First-principles data

crystal  space group  system  method  remark  result
Ca2Li3Ga  Cm  -  PBEsol+D3(BJ)  doubtful: it includes the strain energy of another functional's geometry  heat of formation -0.1 eV atom⁻¹
Hf2TiTe6  P-3m1  (0001) biaxial strain, ε = +2%  r2SCAN+D3(BJ)  -  density of electronic states g(E) within roughly 0.2 eV on either side of the Fermi level 0.275 states/eV per atom; strain energy per atom 6.731 meV/atom; mean in-plane normal stress in the tension-positive convention 1.703 GPa